Computed values

Formula	System	Method	Remark	Result
a-CaMgSi2O6	one N2 molecule, at one cell's bottleneck, in a ring of 2 Ca, 1 Mg, 4 Si and 7 O atoms, centred 2.17 Å from the nearest atom of the undisturbed glass, closest contact N to O 2.43 Å	r2SCAN on r2SCAN+rVV10 geometries	not checked against measurements; a learned potential made the glass; bonds of the glass change	barrier to permeation (highest point of the easiest path through the glass, relative to the free gas) 1.94 eV; barrier to diffusion (highest point of the easiest path through the glass, relative to the lowest site) 2.05 eV
a-GeS2	one H2O molecule, at one cell's bottleneck, in a ring of 9 Ge and 9 S atoms, centred 2.72 Å from the nearest atom of the undisturbed glass, closest contact H to S 2.31 Å	r2SCAN+rVV10	not checked against measurements; a learned potential made the glass; a lower path may be missing	barrier to permeation (highest point of the easiest path through the glass, relative to the free gas) -0.15 eV; barrier to diffusion (highest point of the easiest path through the glass, relative to the lowest site) 0.49 eV; zero-point correction to the barrier to permeation 0.05 eV
a-HfAl2O5	one H2 molecule, at one cell's bottleneck, in a ring of 3 Al, 2 Hf and 5 O atoms, centred 1.85 Å from the nearest atom of the undisturbed glass, closest contact H to O 1.79 Å	rev-vdW-DF2 on r2SCAN+rVV10 geometries	not checked against measurements; a learned potential made the glass; for the intact gas, which may also react with the glass	barrier to permeation (highest point of the easiest path through the glass, relative to the free gas) 1.51 eV; barrier to diffusion (highest point of the easiest path through the glass, relative to the lowest site) 1.30 eV
porous methylated silica glass (SiCOH) containing two CH3 groups per three Si (modeled by Si27C18O45H54)	one NO molecule, at one supercell's bottleneck, with a closest N–H contact of 2.71 Å and its centre 2.66 Å from the nearest atom of the empty host	r2SCAN+rVV10	not checked against measurements; the glass is a bond-switching model; the search can miss sites where the gas takes an electron or reacts; the top is approximate, as no saddle converged	barrier to permeation (highest point of the easiest path through the glass, relative to the free gas) -0.19 eV; barrier to diffusion (highest point of the easiest path through the glass, relative to the lowest site) 0.06 eV; zero-point correction to the barrier to permeation 0.01 eV
amorphous Sc2O3	one Ne atom, at one cell's bottleneck, centred 2.14 Å from the nearest atom of the undisturbed glass, closest contact Ne to Sc 2.31 Å	r2SCAN on r2SCAN+rVV10 geometries	not checked against measurements; a learned potential made the glass; bonds of the glass change; the gas only turns or shifts at the saddle	barrier to permeation (highest point of the easiest path through the glass, relative to the free gas) 2.72 eV; barrier to diffusion (highest point of the easiest path through the glass, relative to the lowest site) 1.50 eV
a-ZnSnO3	one H2O molecule	rev-vdW-DF2 on r2SCAN+rVV10 geometries	not checked against measurements; a learned potential made the glass; for the intact gas, which may also react with the glass; may be too low, as a cell with no path isn't counted	barrier to permeation (highest point of the easiest path through the glass, relative to the free gas, median from one cell) 2.81 eV
a-TiSi2O6	one triplet O2 molecule	PBE0-D3(BJ) on r2SCAN+rVV10 geometries	not checked against measurements; a learned potential made the glass; the search can miss sites where the gas takes an electron or reacts	barrier to permeation (highest point of the easiest path through the glass, relative to the free gas, median over 5 cells) 0.91 eV; barrier to diffusion (highest point of the easiest path through the glass, relative to the lowest site, median over 5 cells) 0.98 eV
borosilicate glass with four B to 15 Si (modelled as Si30B8O72)	one H2O molecule, at one cell's bottleneck, in a ring of 8 Si, 2 B and 10 O atoms, centred 2.21 Å from the nearest atom of the undisturbed glass, closest contact H to O 1.86 Å	r2SCAN on r2SCAN+rVV10 geometries	not checked against measurements; the glass is a bond-switching model; a lower path may be missing	barrier to permeation (highest point of the easiest path through the glass, relative to the free gas) 0.62 eV; barrier to diffusion (highest point of the easiest path through the glass, relative to the lowest site) 1.03 eV
amorphous silicon oxyfluoride (SiOF) whose F atomic fraction is 7% (represented by Si36F8O68)	one Kr atom, at one cell's bottleneck, in a ring of 10 Si and 10 O atoms, centred 1.65 Å from the nearest atom of the undisturbed glass, closest contact Kr to F 2.71 Å	PBE0-D3(BJ) on r2SCAN+rVV10 geometries	not checked against measurements; the glass is a bond-switching model	barrier to permeation (highest point of the easiest path through the glass, relative to the free gas) 1.41 eV; barrier to diffusion (highest point of the easiest path through the glass, relative to the lowest site) 1.67 eV
amorphous As2Se3	one HF molecule	r2SCAN on r2SCAN+rVV10 geometries	not checked against measurements; a learned potential made the glass; in some cells a lower path may be missing, or the gas only turns or shifts at the saddle	barrier to permeation (highest point of the easiest path through the glass, relative to the free gas, median over 5 cells) 0.38 eV; barrier to diffusion (highest point of the easiest path through the glass, relative to the lowest site, median over 5 cells) 0.74 eV
amorphous SnO2	one N2 molecule, at one cell's bottleneck, centred 1.64 Å from the nearest atom of the undisturbed glass, closest contact N to O 2.26 Å	r2SCAN on r2SCAN+rVV10 geometries	not checked against measurements; a learned potential made the glass; for the intact gas, which may also react with the glass; what the saddle joins is unconfirmed; the top is approximate, as no saddle converged	barrier to permeation (highest point of the easiest path through the glass, relative to the free gas) 3.96 eV; barrier to diffusion (highest point of the easiest path through the glass, relative to the lowest site) 2.69 eV
amorphous GeSe2	one HF molecule, at one cell's bottleneck, centred 2.61 Å from the nearest atom of the undisturbed glass, closest contact H to Se 2.14 Å	r2SCAN+rVV10	not checked against measurements; a learned potential made the glass	barrier to permeation (highest point of the easiest path through the glass, relative to the free gas) -0.02 eV; barrier to diffusion (highest point of the easiest path through the glass, relative to the lowest site) 0.43 eV; zero-point correction to the barrier to permeation 0.05 eV
silicon-rich amorphous SiN:H containing 13 at.% hydrogen (modeled as Si52N56H16)	one NH3 molecule, at one cell's bottleneck, in a ring of 10 Si and 6 N atoms, centred 1.33 Å from the nearest atom of the undisturbed glass, closest contact H to H 1.65 Å	rev-vdW-DF2 on r2SCAN+rVV10 geometries	not checked against measurements; the glass is a bond-switching model; for the intact gas, which may also react with the glass; a lower path may be missing	barrier to permeation (highest point of the easiest path through the glass, relative to the free gas) 1.90 eV; barrier to diffusion (highest point of the easiest path through the glass, relative to the lowest site) 2.31 eV
amorphous WO3	one Ar atom, at one cell's bottleneck, centred 2.92 Å from the nearest atom of the undisturbed glass, closest contact Ar to O 2.99 Å	rev-vdW-DF2 on r2SCAN+rVV10 geometries	not checked against measurements; a learned potential made the glass; its cells are open ones, with large voids	barrier to permeation (highest point of the easiest path through the glass, relative to the free gas) -0.03 eV; barrier to diffusion (highest point of the easiest path through the glass, relative to the lowest site) 0.19 eV
a-GeSe	one He atom, at one supercell's bottleneck, with a closest He–Se contact of 2.60 Å and its centre 2.15 Å from the nearest atom of the empty host	PBE0-D3(BJ) on r2SCAN+rVV10 geometries	not checked against measurements; a learned potential made the glass	barrier to permeation (highest point of the easiest path through the glass, relative to the free gas) 0.53 eV; barrier to diffusion (highest point of the easiest path through the glass, relative to the lowest site) 0.57 eV
amorphous Zr2Al2O7	one Ne atom, at one cell's bottleneck, in a ring of 4 Al, 1 Zr and 5 O atoms, centred 0.91 Å from the nearest atom of the undisturbed glass, closest contact Ne to O 2.24 Å	r2SCAN+rVV10	not checked against measurements; a learned potential made the glass; bonds of the glass change	barrier to permeation (highest point of the easiest path through the glass, relative to the free gas) 3.19 eV; barrier to diffusion (highest point of the easiest path through the glass, relative to the lowest site) 3.07 eV; zero-point correction to the barrier to permeation 0.05 eV
a-Nb2O5	one Kr atom, at one cell's bottleneck, in a ring of 6 Nb and 6 O atoms, centred 2.06 Å from the nearest atom of the undisturbed glass, closest contact Kr to O 2.77 Å	r2SCAN on r2SCAN+rVV10 geometries	not checked against measurements; a learned potential made the glass; bonds of the glass change	barrier to permeation (highest point of the easiest path through the glass, relative to the free gas) 1.65 eV; barrier to diffusion (highest point of the easiest path through the glass, relative to the lowest site) 1.64 eV
amorphous Y2Si2O7	one H2O molecule, at one cell's bottleneck, centred 1.81 Å from the nearest atom of the undisturbed glass, closest contact H to O 1.35 Å	r2SCAN+rVV10	not checked against measurements; a learned potential made the glass; bonds of the glass change; for the intact gas, which may also react with the glass; the gas reacts beyond the saddle; a lower path may be missing	barrier to permeation (highest point of the easiest path through the glass, relative to the free gas) 1.76 eV; barrier to diffusion (highest point of the easiest path through the glass, relative to the lowest site) 2.71 eV; zero-point correction to the barrier to permeation 0.06 eV
a-Ga2O3	one N2 molecule, at one cell's bottleneck, in a ring of 6 Ga and 6 O atoms, centred 1.16 Å from the nearest atom of the undisturbed glass, closest contact N to O 2.31 Å	r2SCAN+rVV10	not checked against measurements; a learned potential made the glass; bonds of the glass change; for the intact gas, which may also react with the glass; a lower path may be missing	barrier to permeation (highest point of the easiest path through the glass, relative to the free gas) 4.84 eV; barrier to diffusion (highest point of the easiest path through the glass, relative to the lowest site) 3.90 eV; zero-point correction to the barrier to permeation 0.06 eV
glassy SiO_x at x = 1.75 (Si40O70 structural model)	one N2 molecule	r2SCAN on r2SCAN+rVV10 geometries	not checked against measurements; the glass is a bond-switching model	barrier to permeation (highest point of the easiest path through the glass, relative to the free gas, median over 5 cells) 1.26 eV; barrier to diffusion (highest point of the easiest path through the glass, relative to the lowest site, median over 5 cells) 1.36 eV
a-La2Si2O7	one Ne atom, at one cell's bottleneck, in a ring of 3 La, 2 Si and 5 O atoms, centred 1.39 Å from the nearest atom of the undisturbed glass, closest contact Ne to O 2.40 Å	r2SCAN+rVV10	not checked against measurements; a learned potential made the glass; bonds of the glass change; the energy may include a settling of the glass; the top is approximate, as no saddle converged	barrier to permeation (highest point of the easiest path through the glass, relative to the free gas) 1.53 eV; barrier to diffusion (highest point of the easiest path through the glass, relative to the lowest site) 1.52 eV; zero-point correction to the barrier to permeation 0.03 eV
a-GeO2	one triplet O2 molecule, at one cell's bottleneck, in a ring of 7 Ge and 7 O atoms, centred 2.24 Å from the nearest atom of the undisturbed glass, closest contact O to O 2.53 Å	r2SCAN+rVV10	not checked against measurements; a learned potential made the glass; the search can miss sites where the gas takes an electron or reacts	barrier to permeation (highest point of the easiest path through the glass, relative to the free gas) 0.40 eV; barrier to diffusion (highest point of the easiest path through the glass, relative to the lowest site) 0.70 eV; zero-point correction to the barrier to permeation 0.04 eV
a-ZrSiO4	one triplet O2 molecule, at one cell's bottleneck, in a ring of 1 Zr, 5 Si and 6 O atoms, centred 1.55 Å from the nearest atom of the undisturbed glass, closest contact O to Zr 2.33 Å	r2SCAN on r2SCAN+rVV10 geometries	not checked against measurements; a learned potential made the glass; the search can miss sites where the gas takes an electron or reacts; a lower path may be missing	barrier to permeation (highest point of the easiest path through the glass, relative to the free gas) 2.32 eV; barrier to diffusion (highest point of the easiest path through the glass, relative to the lowest site) 2.21 eV
normal-density SiO2 continuous random network generated by bond switching	one HCl molecule	rev-vdW-DF2 on r2SCAN+rVV10 geometries	not checked against measurements; the glass is a bond-switching model; in some cells the gas only turns or shifts at the saddle, or the top is approximate, as no saddle converged	barrier to permeation (highest point of the easiest path through the glass, relative to the free gas, median over 5 cells) 1.09 eV; barrier to diffusion (highest point of the easiest path through the glass, relative to the lowest site, median over 5 cells) 1.41 eV